Q: What does r²SCAN give for the (011) surface of Ba2YCu2CoO7 in Pmmm (ending in half a plane of O over CuO)?
A: The isotropic surface stress f (tensile positive) is 0.7 N/m.

Q: What does r²SCAN give for ErPt₂Si₂(103) in I4/mmm (terminated by Pt over Si)?
A: The isotropic surface stress f (tensile positive) is 1.6 N/m.